Compound, Case, Functional, Remark, Activation barrier relative to the adsorbed reactants [eV]
amorphous SiO2 terminated with free OH groups at 1.4 per nm², "etch step (*O)3Si(OH) + HF(g) + HF(g) → (*O)3SiF + HF(g) + H2O(g) (HF replacing OH, with a second HF as the proton's relay), at the Si that starts bonded to O at 1.62, O at 1.64, O at 1.64 and O at 1.66 Å, whose 1.62 Å bond breaks, 1.45 nm² cell", HSE06-D3(BJ)//r2SCAN+rVV10, "r2SCAN+rVV10 missed its lab check on barriers; one patch of a glass that a learned potential made; one site of one small amorphous model; other bonds change too; the surface is metastable, as it has a lower form", 1.03